compound, symmetry, system, theory, remark, result
CoMnNa2As2, "P-4m2, #115", -, DFT-PBEsol, doubtful, DOS near EF (about ±0.4 eV) 0.577 states/eV per atom; near-EF spin polarization 1.06 %; highest spin moment of any atom 2.242 μB
Cu2CdSnTe4, I-42m, "Zn substituting for Cu, 1 in 8", DFT-PBEsol, -, lattice parameter along the a axis 6.269 Å; unit-cell parameter c 12.20 Å; mean dopant–neighbour distance over the 4 closest atoms 2.651 Å; volume change per atom 1.146 %
Bi4S3Te3, "C2/m, #12", "two-dimensional structure, layer count 2", PBE+D3(BJ), -, ionisation energy 5.09 eV
Bi3SbAs2Se3Te6, -, two-dimensional structure, DFT-r2SCAN, -, calculated band gap 0.67 eV
rock-salt SrS (110) surface, -, 4.2 Å thick film, SCAN, -, ionisation energy 4.80 eV
SnSrP (100) surface, "P4/nmm, #129", 10.8 Å thick film, DFT-r2SCAN, doubtful: it includes the strain energy of another functional's geometry, surface energy σ 0.75 J m⁻²
Cu3In2AlO6, C2/m, -, DFT-PBEsol, without LO-TO splitting, ω_max(Γ) 689 cm^-1
γ-CuBr, F-43m, "(110) surface, 8.1 Å film", DFT-PBE, -, electron affinity 3.50 eV
Ga2AlInP4 (010) surface, "Cm, #8", 9.9 Å thick film, DFT-r2SCAN, -, ionisation energy 5.69 eV
Zn4S3Se (11-20) surface, "P3m1, #156", 3.8 Å thick film, PBE+D3, doubtful: it includes the strain energy of another functional's geometry, surface energy σ 0.53 J m⁻²
Au, -, "(110) film, about 13 Å thick, with Pt for the outermost Au", DFT-PBE, -, workfunction 5.13 eV
Ge5Si, Imm2, "B substituting for Si, 11.1% B", DFT-PBEsol, -, calculated occupied-unoccupied gap 0.000 eV